Ca₄MnHgO₆ [#12] by MACE-MPA-0 (machine-learned potential) (remark: doubtful: the cell and its end members may not have kept one structure) => energy relative to the composition-weighted average of Ca₂HgO₃ and Ca₂MnO₃ in their Immm forms -0.277 meV atom⁻¹